{"formula": "Bi4Ru2O11", "sg": "P-1", "xc": "DFT (r2SCAN)", "Bi-projected mean phonon frequency [1/cm]": 100, "Ru-projected mean phonon frequency [1/cm]": 254, "O-projected mean phonon frequency [1/cm]": 382}
{"formula": "monoclinic Ga2VMoO6", "sg": "C2/c", "xc": "r2SCAN+U", "Ga-projected mean phonon frequency [1/cm]": 255, "V-projected mean phonon frequency [1/cm]": 288, "Mo-projected mean phonon frequency [1/cm]": 221, "O-projected mean phonon frequency [1/cm]": 467}
{"formula": "rhombohedral ZnAl10O16", "sg": "R3m", "xc": "DFT (r2SCAN)", "Zn-projected mean phonon frequency [1/cm]": 211, "Al-projected mean phonon frequency [1/cm]": 444, "O-projected mean phonon frequency [1/cm]": 532}
{"formula": "alpha-CdSO4", "sg": "Pmn21", "xc": "DFT (r2SCAN)", "Cd-projected mean phonon frequency [1/cm]": 112, "S-projected mean phonon frequency [1/cm]": 679, "O-projected mean phonon frequency [1/cm]": 506}
{"formula": "orthorhombic GeO2", "sg": "Pna21", "xc": "DFT (r2SCAN)", "Ge-projected mean phonon frequency [1/cm]": 300, "O-projected mean phonon frequency [1/cm]": 492}
{"formula": "triclinic Mn3Al2Si3", "sg": "P-1", "xc": "DFT (r2SCAN)", "Mn-projected mean phonon frequency [1/cm]": 242, "Al-projected mean phonon frequency [1/cm]": 276, "Si-projected mean phonon frequency [1/cm]": 301}
{"formula": "monoclinic In2AlAsSe3", "sg": "Cm", "xc": "r2SCAN+rVV10", "In-projected mean phonon frequency [1/cm]": 123, "Al-projected mean phonon frequency [1/cm]": 307, "As-projected mean phonon frequency [1/cm]": 175, "Se-projected mean phonon frequency [1/cm]": 140}
{"formula": "tetragonal KCu4S3", "sg": "P4/mmm", "xc": "DFT (r2SCAN)", "K-projected mean phonon frequency [1/cm]": 106, "Cu-projected mean phonon frequency [1/cm]": 101, "S-projected mean phonon frequency [1/cm]": 231}
{"formula": "monoclinic CuPdF4", "sg": "P21/c", "xc": "r2SCAN+rVV10", "Cu-projected mean phonon frequency [1/cm]": 205, "Pd-projected mean phonon frequency [1/cm]": 188, "F-projected mean phonon frequency [1/cm]": 313}
{"formula": "monoclinic CoAs2", "xc": "DFT (r2SCAN)", "mean vibrational frequency [1/cm]": 219, "Debye temperature from the mean lattice vibrational frequency [K]": 420, "max. phononic bandgap width [1/cm]": 0, "phonon zero-point energy E_ZP [meV per atom]": 40.7, "specific heat at constant volume at 298 K [kJ/(kg K)]": 0.325}
{"formula": "tetragonal Cs7Cd3Br13", "sg": "I4/mcm", "xc": "r2SCAN+rVV10", "Cs-projected mean phonon frequency [1/cm]": 52, "Cd-projected mean phonon frequency [1/cm]": 105, "Br-projected mean phonon frequency [1/cm]": 83}
{"formula": "triclinic Na4TiO4", "sg": "P-1", "xc": "DFT (r2SCAN)", "Na-projected mean phonon frequency [1/cm]": 205, "Ti-projected mean phonon frequency [1/cm]": 383, "O-projected mean phonon frequency [1/cm]": 389}
{"formula": "rhombohedral CuNi2IrO6", "sg": "R3", "xc": "r2SCAN+U", "mean vibrational frequency [1/cm]": 353, "Debye temperature from the mean lattice vibrational frequency [K]": 678, "max. phononic bandgap width [1/cm]": 16, "phonon zero-point energy E_ZP [meV per atom]": 65.7, "specific heat at constant volume at 298 K [kJ/(kg K)]": 0.411}
{"formula": "monoclinic Ca2PtScO6", "sg": "P21/c", "xc": "DFT (r2SCAN)", "Ca-projected mean phonon frequency [1/cm]": 198, "Pt-projected mean phonon frequency [1/cm]": 205, "Sc-projected mean phonon frequency [1/cm]": 269, "O-projected mean phonon frequency [1/cm]": 409}
{"formula": "monoclinic Mg3MnO2(BO3)2", "sg": "C2/m", "xc": "r2SCAN+U", "Mg-projected mean phonon frequency [1/cm]": 334, "Mn-projected mean phonon frequency [1/cm]": 337, "B-projected mean phonon frequency [1/cm]": 901, "O-projected mean phonon frequency [1/cm]": 514}
{"formula": "Ca2SnIrO6", "sg": "P21/c", "xc": "DFT (r2SCAN)", "Ca-projected mean phonon frequency [1/cm]": 218, "Sn-projected mean phonon frequency [1/cm]": 211, "Ir-projected mean phonon frequency [1/cm]": 192, "O-projected mean phonon frequency [1/cm]": 420}
{"formula": "tetragonal AuInSe2", "sg": "I-42m", "xc": "r2SCAN+rVV10", "Au-projected mean phonon frequency [1/cm]": 79, "In-projected mean phonon frequency [1/cm]": 114, "Se-projected mean phonon frequency [1/cm]": 153}
{"formula": "VSn2", "sg": "Fddd", "xc": "DFT (r2SCAN)", "V-projected mean phonon frequency [1/cm]": 208, "Sn-projected mean phonon frequency [1/cm]": 105}
{"formula": "SrCu2F8", "sg": "I-4", "xc": "DFT (r2SCAN)", "Sr-projected mean phonon frequency [1/cm]": 118, "Cu-projected mean phonon frequency [1/cm]": 288, "F-projected mean phonon frequency [1/cm]": 311}
{"formula": "trigonal BaRhAsO6", "sg": "P312", "xc": "DFT (r2SCAN)", "Ba-projected mean phonon frequency [1/cm]": 91, "Rh-projected mean phonon frequency [1/cm]": 274, "As-projected mean phonon frequency [1/cm]": 282, "O-projected mean phonon frequency [1/cm]": 455}
{"formula": "hexagonal Hf5GaSb3", "sg": "P63/mcm", "xc": "DFT (r2SCAN)", "Hf-projected mean phonon frequency [1/cm]": 115, "Ga-projected mean phonon frequency [1/cm]": 195, "Sb-projected mean phonon frequency [1/cm]": 143}
{"formula": "monoclinic Rb2PbPuSe4", "sg": "P2/m", "xc": "r2SCAN+rVV10", "mean vibrational frequency [1/cm]": 97, "Debye temperature from the mean lattice vibrational frequency [K]": 187, "max. phononic bandgap width [1/cm]": 0, "phonon zero-point energy E_ZP [meV per atom]": 18.1, "specific heat at constant volume at 298 K [kJ/(kg K)]": 0.208}
{"formula": "tetragonal SmOBr", "sg": "P4/nmm", "xc": "r2SCAN+rVV10", "Sm-projected mean phonon frequency [1/cm]": 139, "O-projected mean phonon frequency [1/cm]": 440, "Br-projected mean phonon frequency [1/cm]": 104}
{"formula": "SrNb5O8", "sg": "P4/m", "xc": "DFT (r2SCAN)", "mean vibrational frequency [1/cm]": 332, "Debye temperature from the mean lattice vibrational frequency [K]": 636, "max. phononic bandgap width [1/cm]": 25, "phonon zero-point energy E_ZP [meV per atom]": 61.7, "specific heat at constant volume at 298 K [kJ/(kg K)]": 0.406}
{"formula": "cubic Na3Li3Sc2F12", "sg": "Ia-3d", "xc": "DFT (r2SCAN)", "Na-projected mean phonon frequency [1/cm]": 163, "Li-projected mean phonon frequency [1/cm]": 455, "Sc-projected mean phonon frequency [1/cm]": 312, "F-projected mean phonon frequency [1/cm]": 269}
{"formula": "ZnBeTe2", "sg": "P-4m2", "xc": "r2SCAN+rVV10", "Zn-projected mean phonon frequency [1/cm]": 149, "Be-projected mean phonon frequency [1/cm]": 411, "Te-projected mean phonon frequency [1/cm]": 119}
{"formula": "rhombohedral AlCrO3", "sg": "R-3", "xc": "r2SCAN+U", "Al-projected mean phonon frequency [1/cm]": 421, "Cr-projected mean phonon frequency [1/cm]": 329, "O-projected mean phonon frequency [1/cm]": 521}
{"formula": "CaRuO3", "sg": "Pnma", "xc": "DFT (r2SCAN)", "Ca-projected mean phonon frequency [1/cm]": 211, "Ru-projected mean phonon frequency [1/cm]": 240, "O-projected mean phonon frequency [1/cm]": 397}
{"formula": "tetragonal TiTa2O6", "sg": "P42/mnm", "xc": "r2SCAN+U", "Ti-projected mean phonon frequency [1/cm]": 248, "Ta-projected mean phonon frequency [1/cm]": 163, "O-projected mean phonon frequency [1/cm]": 435}
{"formula": "Cs2TcF6", "sg": "P-3m1", "xc": "DFT (r2SCAN)", "Cs-projected mean phonon frequency [1/cm]": 64, "Tc-projected mean phonon frequency [1/cm]": 261, "F-projected mean phonon frequency [1/cm]": 279}
{"formula": "hexagonal Sm3AgSiS7", "sg": "P63", "xc": "DFT (r2SCAN)", "Ag-projected mean phonon frequency [1/cm]": 114, "Sm-projected mean phonon frequency [1/cm]": 102, "Si-projected mean phonon frequency [1/cm]": 394, "S-projected mean phonon frequency [1/cm]": 246}
{"formula": "Sr3Bi2", "sg": "R-3", "xc": "r2SCAN+rVV10", "mean vibrational frequency [1/cm]": 85, "Debye temperature from the mean lattice vibrational frequency [K]": 163, "max. phononic bandgap width [1/cm]": 0, "phonon zero-point energy E_ZP [meV per atom]": 15.8, "specific heat at constant volume at 298 K [kJ/(kg K)]": 0.180}